Simulation summary

When the reaction [C7H5O2]* + Ru(EtCp)2 → EtCp* + [C7H5O2]Ru(EtCp) (Ru(EtCp)2 = bis(ethylcyclopentadienyl)ruthenium) at a full inhibitor layer of benzoic acid (bound by PhCOOH + NH2* → C7H5O2* + NH3; 4.3 per nm²) on non-crystalline Si₃N₄ with 4.3 surface NH₂ and 4.3 surface NH per square nanometer (10 Pa gas pressure, 1.16 nm² cell) is calculated with transition-state theory on rev-vdW-DF2//r²SCAN+rVV10 (remark: not checked against measurements; from a constrained structure, not a true saddle; its edge-sharing tetrahedra may be unusually reactive; one patch of a glass that a learned potential made; the slab has a lower form; with estimated vibrations), the decadic logarithm of the rate coefficient in s⁻¹ for reaction out of the adsorbed state at 250 °C is -91.0.